First-principles data

At the PET-OMAD-S (machine-learned potential) level, Mg₅Ti₃ in I4/mmm shows a Hill-averaged shear modulus GH of 23.22 GPa, a Hill-averaged Young's modulus of 61.72 GPa, a C11 of 67.49 GPa, a C12 of 60.88 GPa, a C13 of 50.39 GPa and a C33 of 84.03 GPa.
According to PET-OMat-S (machine-learned potential), Cs₂HgSnS₄ in C2 has a Hill-averaged shear modulus GH of 6.36 GPa, a Hill-averaged Young's modulus of 17.14 GPa, an isotropic Poisson ratio (VRH) of 0.347, a polycrystalline longitudinal elastic wave velocity vl of 2.505 km s⁻¹, a polycrystalline transverse sound velocity of 1.212 km s⁻¹ and a θD from elastic constants of 124.9 K.
According to DFT-PBEsol, CaInGaTe2S2 in P1 has a Hill-averaged shear modulus GH of 12.84 GPa, a Hill-averaged Young's modulus of 32.24 GPa, an isotropic Poisson ratio (VRH) of 0.256, a polycrystalline longitudinal elastic wave velocity vl of 2.943 km s⁻¹ and a polycrystalline transverse sound velocity of 1.685 km s⁻¹.
According to MACE-MPA-0 (machine-learned potential), GaAlNSb in Pmn2₁ (remark: doubtful: it relaxed to a cell whose proportions differ from the given one's by over 8%) has a Hill-averaged shear modulus GH of 21.15 GPa, a Hill-averaged Young's modulus of 53.94 GPa, an isotropic Poisson ratio (VRH) of 0.275, a polycrystalline longitudinal elastic wave velocity vl of 3.752 km s⁻¹, a polycrystalline transverse sound velocity of 2.090 km s⁻¹ and a θD from elastic constants of 255.5 K.
At the PET-OMat-S (machine-learned potential) level, ordered MgS₀.₂₅Te₀.₇₅ in Amm2 shows a Hill-averaged shear modulus GH of 12.90 GPa, a Hill-averaged Young's modulus of 34.69 GPa, an isotropic Poisson ratio (VRH) of 0.345, a polycrystalline longitudinal elastic wave velocity vl of 4.005 km s⁻¹, a polycrystalline transverse sound velocity of 1.949 km s⁻¹ and a θD from elastic constants of 206.9 K.
According to DFT-PBEsol, Ba2AlNbO6 in Fm-3m has a Hill-averaged shear modulus GH of 104.2 GPa, a Hill-averaged Young's modulus of 260.6 GPa, a C11 of 275.7 GPa, a C12 of 122.7 GPa, a C44 of 128.2 GPa and a highest zone-center phonon frequency of the computed cell of 760.1 cm⁻¹.
According to MACE-MPA-0 (machine-learned potential), Zr6CoSe2 in P-62m has a Hill-averaged shear modulus GH of 55.01 GPa, a Hill-averaged Young's modulus of 146.3 GPa, a C11 of 200.0 GPa, a C12 of 108.7 GPa, a C13 of 111.4 GPa and a C33 of 226.6 GPa.
According to DFT-PBEsol, CaNbOsGa in F4̄3m has a Hill-averaged shear modulus GH of 53.65 GPa, a Hill-averaged Young's modulus of 144.3 GPa, a C11 of 216.6 GPa, a C12 of 124.3 GPa and a C44 of 59.35 GPa.
At the MACE-MPA-0 (machine-learned potential) level, YRhC₂ in Amm2 shows a Hill-averaged shear modulus GH of 70.46 GPa, a Hill-averaged Young's modulus of 184.0 GPa, an isotropic Poisson ratio (VRH) of 0.306, a polycrystalline longitudinal elastic wave velocity vl of 6.202 km s⁻¹, a polycrystalline transverse sound velocity of 3.280 km s⁻¹ and a θD from elastic constants of 456.4 K.
According to PET-OMat-S (machine-learned potential), BaCd₂ in P6/mmm (remark: doubtful: it relaxed to a cell whose proportions differ from the given one's by over 8%) has a Hill-averaged shear modulus GH of 8.38 GPa, a Hill-averaged Young's modulus of 22.58 GPa, a C11 of 41.30 GPa, a C12 of 28.40 GPa, a C13 of 16.06 GPa and a C33 of 28.31 GPa.
According to DFT-PBEsol, BaHN in Pnma has a Hill-averaged shear modulus GH of 16.29 GPa, a Hill-averaged Young's modulus of 40.48 GPa, an isotropic Poisson ratio (VRH) of 0.243, a polycrystalline longitudinal elastic wave velocity vl of 3.119 km s⁻¹ and a polycrystalline transverse sound velocity of 1.818 km s⁻¹.
According to PET-MAD-S 1.6 (machine-learned potential), InZr₂Ti in P4/mmm has a Hill-averaged shear modulus GH of 33.28 GPa, a Hill-averaged Young's modulus of 88.53 GPa, a C11 of 142.1 GPa, a C12 of 44.47 GPa, a C13 of 71.06 GPa and a C33 of 125.4 GPa.
At the PET-OMAD-S+D3(BJ) (machine-learned potential) level, Cu₂GaBS₄ in I4̄ shows a Hill-averaged shear modulus GH of 45.92 GPa, a Hill-averaged Young's modulus of 120.7 GPa, a C11 of 146.4 GPa, a C12 of 89.55 GPa, a C13 of 88.09 GPa and a C33 of 147.5 GPa.
According to PET-OMAD-S (machine-learned potential), Al3GaPAs3 in R3m has a Hill-averaged shear modulus GH of 37.21 GPa, a Hill-averaged Young's modulus of 94.71 GPa, a C11 of 126.9 GPa, a C12 of 43.99 GPa, a C13 of 36.69 GPa and a C33 of 136.4 GPa.
According to PET-OMat-S (machine-learned potential), Ni₄InSn₇ in Amm2 has a Hill-averaged shear modulus GH of 34.13 GPa, a Hill-averaged Young's modulus of 90.20 GPa, a highest zone-center phonon frequency of the computed cell of 169.5 cm⁻¹, a ΔH_mix relative to NiIn₂ (I4/mcm) and NiSn₂ (I4/mcm) of -10.40 meV atom⁻¹, an isotropic Poisson ratio (VRH) of 0.321 and a polycrystalline longitudinal elastic wave velocity vl of 3.908 km s⁻¹.
At the PET-OMAD-S (machine-learned potential) level, TiNb₂N₃ in Cm shows a Hill-averaged shear modulus GH of 182.8 GPa, a Hill-averaged Young's modulus of 451.9 GPa, an isotropic Poisson ratio (VRH) of 0.236, a polycrystalline longitudinal elastic wave velocity vl of 8.437 km s⁻¹, a polycrystalline transverse sound velocity of 4.960 km s⁻¹ and a θD from elastic constants of 753.1 K.
At the DFT-PBEsol level, Rb₂Li₂TeSe in Imma shows a Hill-averaged shear modulus GH of 12.30 GPa, a Hill-averaged Young's modulus of 30.71 GPa, a highest zone-center phonon frequency of the computed cell of 340.3 cm⁻¹, a ΔH_mix relative to RbLiTe (P4/nmm) and RbLiSe (P4/nmm) of 10.81 meV atom⁻¹, an isotropic Poisson ratio (VRH) of 0.248 and a polycrystalline longitudinal elastic wave velocity vl of 3.118 km s⁻¹.
According to SevenNet-l3i5 (machine-learned potential), HfTa₂NbC₄ in P4/mmm has a Hill-averaged shear modulus GH of 164.9 GPa, a Hill-averaged Young's modulus of 417.2 GPa, a C11 of 506.4 GPa, a C12 of 253.0 GPa, a C13 of 127.1 GPa and a C33 of 637.1 GPa.
According to DFT-PBEsol, Hg₃STe₂ in Imm2 has a Hill-averaged shear modulus GH of 14.35 GPa, a Hill-averaged Young's modulus of 39.04 GPa, an isotropic Poisson ratio (VRH) of 0.360, a polycrystalline longitudinal elastic wave velocity vl of 2.885 km s⁻¹, a polycrystalline transverse sound velocity of 1.349 km s⁻¹ and a θD from elastic constants of 143.6 K.
According to DFT (LDA), AlSiS3 in P-31m has a Hill-averaged shear modulus GH of 21.80 GPa, a Hill-averaged Young's modulus of 55.42 GPa, a C11 of 170.0 GPa, a C12 of 41.72 GPa and a C13 of 7.95 GPa.
According to DFT-PBEsol, BaIn₂P₂ in P6₃/mmc has a Hill-averaged shear modulus GH of 33.09 GPa, a Hill-averaged Young's modulus of 82.24 GPa, a C11 of 96.55 GPa, a C12 of 29.86 GPa, a C13 of 31.26 GPa and a C33 of 101.6 GPa.
At the PET-OMAD-S+D3(BJ) (machine-learned potential) level, Li₂ZnBr₂Cl₂ in Cmm2 shows a Hill-averaged shear modulus GH of 8.04 GPa, a Hill-averaged Young's modulus of 21.31 GPa, a highest zone-center phonon frequency of the computed cell of 398.8 cm⁻¹, a ΔH_mix relative to Li₂ZnBr₄ (P4̄2m) and Li₂ZnCl₄ (P4̄2m) of 0.267 meV atom⁻¹, an isotropic Poisson ratio (VRH) of 0.326 and a polycrystalline longitudinal elastic wave velocity vl of 3.107 km s⁻¹.
At the PET-OMat-S (machine-learned potential) level, Mg₂NiAl₃ in P6₃/mmc shows a Hill-averaged shear modulus GH of 40.91 GPa, a Hill-averaged Young's modulus of 104.7 GPa, a C11 of 123.1 GPa, a C12 of 57.62 GPa, a C13 of 47.51 GPa and a C33 of 163.6 GPa.
At the PET-OMat-S (machine-learned potential) level, La₂Ag₆AlGa₃ in P6̄m2 shows a Hill-averaged shear modulus GH of 26.62 GPa, a Hill-averaged Young's modulus of 70.93 GPa, a C11 of 99.91 GPa, a C12 of 55.86 GPa, a C13 of 53.83 GPa and a C33 of 108.8 GPa.